Calculated properties

Calculations on the gas-phase reaction BiH → Bi + H with a collision-limit estimate on ωB97M(2)//PBE0-D3(BJ) (remark: not checked against measurements; spin-orbit coupling is treated only roughly) yield a log10 of an upper bound on the high-pressure rate constant in s⁻¹ (200 °C) of -7.8, a log10 of an upper bound on the high-pressure rate constant in s⁻¹ (300 °C) of -3.8 and a log10 of an upper bound on the high-pressure rate constant in s⁻¹ (400 °C) of -0.9. With PBEsol (partly with r2SCAN force constants) + T-matrix and Boltzmann transport, we obtain for C on Sb's site in zinc-blende GaSb (F-43m) (charge -1, no free-carrier scattering, 1e20 defects/cm³) (remark: the same calculation in r2SCAN missed its lab check on dopants that give free carriers; the defect's scattering is probably a little low; the host's gap nearly or wholly closes in this functional) a mean phonon-defect scattering rate (0.5 THz) of 0.076 ns⁻¹, a mean phonon-defect scattering rate (1 THz) of 2.0 ns⁻¹, a mean phonon-defect scattering rate (1.5 THz) of 35 ns⁻¹, a mean phonon-defect scattering rate (2 THz) of 97 ns⁻¹ and a mean phonon-defect scattering rate (3 THz) of 62 ns⁻¹. Calculations on an F atom (bonded to Hf, and to W of the surface; one of 3 alike) of intact adsorbed HfF4 on bare W(110) surface (surface coverage 0.88 nm⁻²) with RPBE ΔSCF on r2SCAN+rVV10 geometries (remark: its lab check passed, but had no case like this) yield a core-level F 1s binding energy (from the Fermi level, calibrated to one measured line) of 684.80 eV. With r2SCAN meta-GGA, we obtain for a Zn atom (neighbours O at 1.88, 1.96, 2.09 and 2.15 Å; nearest metal Zn at 2.66 Å; 4.24 Å from the defect) at interstitial H (charge 0; as H on metal; nearest metals Zn at 1.7 Å, Zn at 1.8 Å, Zn at 2.4 Å, Zn at 2.7 Å and Zn at 3.4 Å) in a-GaZnO (Ga:Zn = 1:5) (remark: a learned potential made the glass; the structure isn't a minimum in HSE06; this form is never the stable one in HSE06) a net s spin on the atom (in its PAW sphere) of -0.002 electrons, a net p spin on the atom (in its PAW sphere) of 0.003 electrons and a net d spin on the atom (in its PAW sphere) of 0.009 electrons. With CCSD(T)//ωB97X-D3(BJ), we obtain for the gas-phase dissociative ionization e⁻ + SiH2(OMe)2 → SiH(OMe)2 + H⁺ + 2 e⁻ (remark: not checked against measurements) a thermochemical threshold energy at 0 K of 17.66 eV. With ωB97X-D3(BJ), we obtain for gaseous ZnEt2(SMe2) (name: (dimethyl sulfide)diethylzinc) a Hirshfeld charge on the Zn atom of 0.40 e, a Hirshfeld charge on each ethyl ligand of -0.28 e and a Hirshfeld charge on the dimethyl sulfide ligand of 0.16 e. Calculations on a Ti interstitial defect in β-silicon nitride (No. 176) (charge +2, spin 1, about S6 symmetry, nucleus: N with 3 Si at 1.73 to 1.75 Å, 3.25 Å from the atom with the most spin, mean of 6 alike) with HSE06 hybrid DFT yield an isotropic ¹⁴N hyperfine coupling a of 0.65 MHz, an axial ¹⁴N hyperfine coupling b (A∥ = a + 2b) of 0.32 MHz, a quadrupole coupling eQVzz/h of ¹⁴N of -2.21 MHz, a field-gradient asymmetry η of 0.12, a net spin on the atom (in its Voronoi cell) of 0.010 electrons and a net p spin on the atom (in its PAW sphere) of 0.004 electrons. Calculations on the decomposition of surface-bound MoO₂Cl₂ to surface-bound MoO₂Cl and Cl on Mo(110) with 10.7 coadsorbed NH per nm² (slab cell with a surface area of 1.12 nm²) with harmonic transition-state theory on rev-vdW-DF2 (remark: this method missed its lab check on clean surfaces' barriers; the layer rearranges into a higher form than its reference, and a lower one may exist; only an estimate, as no saddle converged; may be too fast, as any rise to the separated fragments isn't counted) yield a log10 of the forward rate constant in s⁻¹ (200 °C) of 4.2, a log10 of the forward rate constant in s⁻¹ (300 °C) of 5.8, a log10 of the forward rate constant in s⁻¹ (400 °C) of 6.9 and a log10 of the reaction probability per collision from the gas (300 °C, if the layer doesn't block it) of 0.0. With DFT-LDA, we obtain for perovskite CaTiO3 with 2 Sn for Ti in 8 formula units (one quasi-random cell, stress-free, space group P21, pseudocubic axes a ≤ b ≤ c, single domain at 0 K and fixed strain) (remark: the same calculation in r2SCAN+rVV10 missed its lab check; functionals disagree over twofold along one direction; the cell is polar, so this may be a frozen ferroelectric's response; r2SCAN+rVV10 overestimates undoped CaTiO3's permittivity) a mean static permittivity of 256, a static permittivity along a of 403, a static permittivity along b of 194 and a static permittivity along c of 171. With r2SCAN meta-GGA, we obtain for wurtzite AlN with B on 4.17% of the cation sites and Gd on 4.17% of the cation sites (stress-free, one quasi-random Al44B2Gd2N48 cell) (remark: not checked against measurements) a lattice constant a of 3.116 Å and a lattice constant c of 4.989 Å. With BEEF-vdW + harmonic transition-state theory on rescaled rev-vdW-DF2 geometries and vibrations, we obtain for inward diffusion of N at the Al-terminated θ-CuAl2(001) surface (the most weakly bound atom of an adsorbed layer of 5.5 N atoms/nm² (4 per cell), with the others left on the surface, from its most stable site up to 2.15 Å deep to that 2.15 to 4.3 Å deep) (remark: not checked against measurements; a whole plane shifted sideways, so it may depend on the slab's size) a log10 of the rate constant in s⁻¹ (200 °C) of 2.2, a log10 of the rate constant in s⁻¹ (300 °C) of 4.1 and a log10 of the rate constant in s⁻¹ (400 °C) of 5.4. With PBEsol ΔSCF on r2SCAN+rVV10 geometries, we obtain for a surface Zr atom (bonded to 6 O and H, and to Si of the adsorbate; 1.3 Å below the adsorbate-free surface's top heavy atom) beside reacted Si2H6 (split into SiH3 (on O) and SiH3 (on Zr)) on bare monoclinic-phase ZrO₂ (1̄11) substrate (surface coverage 0.75 nm⁻²) (remark: its lab check passed, but had no case like this; other products may be lower; less sure, as electrons probably drifted into a level that the hole pulls down; less sure for a transition metal in a compound) a core-level Zr 3d5/2 binding-energy shift (relative to the substrate's own line) of -0.05 eV. Calculations on the etch step HF(g) → F (on 3 Re) + H (on 3 Re) (HF breaking its H-F bond) on pristine Re(0001) surface (1.05 nm² slab cell) with r2SCAN+rVV10 (remark: not checked against measurements) yield an activation barrier (from the adsorbed state) of 0.25 eV, a transition-state energy (relative to the separated reactants) of -0.08 eV, a reverse barrier of 1.51 eV and an overall barrier (largest rise from any state to a later one) of 0.25 eV. With HSE06 hybrid DFT, we obtain for a Cd-for-In substitution in monoclinic ordered In₀.₁₂₅Al₀.₈₇₅N (No. 8) (ordered alloy) (remark: a lower state may be missing; not checked against measurements) a zero phonon line (electron capture at charge 0) of 3.56 eV, a relaxation energy (electron capture at charge 0) of 0.47 eV, a mean phonon energy (electron capture at charge 0) of 78 meV, a lower bound on the Huang Rhys factor (electron capture at charge 0) of 6.0, a classical barrier to nonradiative capture (electron capture at charge 0) of 5.11 eV and an emission peak if radiative (electron capture at charge 0) of 3.10 eV. With r2SCAN meta-GGA, we obtain for a Zn atom (bonded to 4 O; 3.32 Å from the defect) at an O vacancy (charge +2; the missing O was bonded to 2 In, 1 Ga and 1 Zn; nearest metals In at 2.3 Å, Zn at 2.4 Å, In at 2.5 Å, Ga at 2.8 Å and Zn at 3.3 Å) in amorphous InGaZnO4 (remark: not checked against measurements; a learned potential made the glass; without the cell's charged background, about 0.2 eV higher per unit of positive charge; with the core hole its sign may differ) an initial-state Zn 1s binding-energy shift (relative to its element's mean in the defect-free film) of 0.27 eV and an initial-state Zn 1s binding-energy shift (relative to the same atom without the defect) of 0.35 eV. Calculations on an O atom (in C2H3O2; bonded to C, and to Si of the surface) of reacted acetic acid (split into C2H3O2 (on Si) and H (on O)) on dehydrated a-SiO₂ (strained, exposed Si sites, 1.4 free OH nm⁻²) (surface coverage 0.69 nm⁻²) with HSE06 ΔSCF on r2SCAN+rVV10 geometries (remark: its lab check passed, but had no case like this; one small patch, and a learned potential made the glass; the surface is metastable, as it has a lower form; other products may be lower) yield a core-level O 1s binding energy (from the vacuum level of the adsorbate-free surface, calibrated to one measured line) of 539.18 eV and a core-level O 1s binding-energy shift (relative to the substrate's own line) of 1.02 eV. With r2SCAN ΔSCF on r2SCAN+rVV10 geometries, we obtain for a C atom (bonded to H, C and N; C-C 1.36 Å, C-N 1.37 Å) of intact adsorbed imidazole on (2×2)-O/Ru(0001) (0.25 ML, hcp hollow) (surface coverage 0.99 nm⁻²) (remark: not checked against measurements; the hole is probably overscreened in this small cell) a core-level C 1s binding-energy shift (relative to C bonded to H, C and N in gaseous imidazole, 1.37 and 1.37 Å from its heavy neighbours, after adding the adsorbate-free surface's work function) of -0.22 eV and a final-state (screening) part of the C 1s shift (relative to C bonded to H, C and N in gaseous imidazole, 1.37 and 1.37 Å from its heavy neighbours, after adding the adsorbate-free surface's work function) of -2.07 eV. With r2SCAN meta-GGA, we obtain for a free-standing 1.73 nm diameter [111] nanowire of Nb (Im-3m) (37 atoms per repeat) (remark: not checked against measurements; magnetic here, unlike the bulk, perhaps spuriously) an excess energy over the bulk crystal (0 K) of 0.605 eV/atom and an excess energy per nominal surface area (0 K) of 2.29 J/m². Calculations on free-standing 2H-MoTe₂ monolayer with an Te interstitial inside the layer with HSE06 hybrid DFT (remark: the same atoms are lower as another defect; the spin is unsure; may be a broken-symmetry spin state; such sites, shapes and spins missed their lab check) yield a net spin moment (charge 0) of 0.0 μB and a net spin moment (charge -2) of 2 μB. With DD-r2SCAN, we obtain for interstitial N in monoclinic HfO2 (P21/c) (net spin 0 μB at charge +3 and 1 μB at charge +2) (remark: such values missed their lab check) a vertical emission energy if radiative (electron capture at charge +3) of 3.92 eV. Calculations on an O atom (bonded to 1 In, 1 Ga and 1 Zn; 2.67 Å from the defect) at an O vacancy (charge +2; the missing O was bonded to 2 In, 1 Ga and 1 Zn; nearest metals In at 2.0 Å, Zn at 2.3 Å, Ga at 2.3 Å, In at 2.7 Å and In at 3.4 Å) in amorphous oxide with a metal composition of In:Ga:Zn = 4:2:3 with LAK on r2SCAN geometries (remark: such values missed their lab check; a learned potential made the glass; the structure isn't a minimum in HSE06) yield a quadrupole coupling C_Q of ¹⁷O of -3.93 MHz. With RPBE at r2SCAN's lattice, we obtain for a C-for-O substitution next to a Hf-for-Al substitution in α-alumina (No. 167) (charge -1, C1 symmetry, local vibrational mode: the highest of 2) (remark: its lab check passed, but had no case like this) a harmonic wavenumber of 1051 cm-1. Calculations on the reaction Ni* + PEt3(g) → Ni(PEt3)* at the added Ni atom (originally bonded to 4 Cl) on (101̄4) NiCl₂ with one additional NiCl₂ unit (1.44 nm² slab cell) with HSE06-D3(BJ)//r2SCAN+rVV10 (remark: not checked against measurements; another spin state is close in energy) yield a reaction energy of the ligand's uptake of -2.48 eV. Calculations on the reactant complex of the gas-phase reaction HCl + Si(NH2)4 → NH3 + SiCl(NH2)3 (singlet; second reactant: a molecular model of an amino group; surface modeled: silicon nitride) with PBE0-D3(BJ)//ωB97X-D3(BJ) (remark: not checked against measurements) yield an enthalpy at 298 K relative to the separated reactants of -46.8 kJ/mol. With r2SCAN+rVV10, we obtain for antipolar o-HfO₂ (Pbca) with 3.12% Sr cation substitution compensated by 1.56% vacancies on the O sublattice (+3% biaxial strain relative to the polar phase's (111) plane, lowest-energy orientation for this phase, one Hf₃₁SrO₆₃ SQS cell) (remark: not checked against measurements) an energy relative to the polar Pca21 film of -3.4 meV per formula unit. With ωB97M-V//ωB97X-D3(BJ), we obtain for the InH₂⁻ + I dissociation channel of isolated InH₂I⁻ (remark: not checked against measurements) a dissociation energy at 0 K of 2.84 eV. With r2SCAN ΔSCF on r2SCAN+rVV10 geometries, we obtain for a C atom (bonded to H, 2 C and Ir; C-C 1.44 to 1.53 Å, C-Ir 2.11 Å; one of 4 alike) of gaseous (1,5-cyclooctadiene)(ethylcyclopentadienyl)iridium (Ir(EtCp)(cod)) (isolated molecule) (remark: its lab check passed, but lacked some of these elements) a core-level C 1s binding energy (from the vacuum level, calibrated to one measured line) of 289.30 eV, a core-level C 1s binding-energy shift (relative to C bonded to 4 H in gaseous CH4) of -1.54 eV, an initial-state part of the C 1s shift (relative to C bonded to 4 H in gaseous CH4) of 0.39 eV and a final-state (screening) part of the C 1s shift (relative to C bonded to 4 H in gaseous CH4) of -1.93 eV. Calculations on Cu(111) under a methylated silica monolayer that faces it with 4 Si–H groups per Si8O12 cell (as a model for low-κ dielectrics) with r2SCAN+rVV10 (remark: not checked against measurements; an idealized interface) yield a work of adhesion of 0.255 J/m². With ωB97M-V//ωB97X-D3(BJ), we obtain for gaseous ScOF (name: fluorooxoscandium) a change in the cation's energy on relaxing from the neutral's geometry of -0.70 eV and a change in the anion's energy on relaxing from the neutral's geometry of -0.07 eV. Calculations on an adlayer of NO on Al-terminated Al3Ta(110) (1.4 nm² cell) with rev-vdW-DF2 (remark: the surface itself rearranges; at best metastable in rev-vdW-DF2) yield a work function (5.7 per nm²) of 5.47 eV. Calculations on the Σ39 (752)[-111] symmetric tilt grain boundary in CsCl-type IrAl with LAK + Landauer transport (remark: the same calculation in r2SCAN missed its lab check on pure metals' clean boundaries; may not be converged) yield a specific resistance of 10.9 fΩ m², a mean electron reflection probability of 75.5 % and a Landauer conductance per area of 0.06932 ×10¹⁵ S/m². Calculations on antipolar orthorhombic ZrO₂ (space group Pbca) in which yttrium and titanium substitute for 12.5% and 6.25% of the cations, respectively, and 3.12% of the oxygen sites are left empty to compensate (unstressed, disorder represented by a single Zr₂₆Y₄Ti₂O₆₂ quasirandom cell) with HSE06 on r2SCAN+rVV10 geometries (remark: not checked against measurements; the polar phase is strongly distorted) yield an energy relative to the polar Pca21 phase of -2.0 meV per formula unit.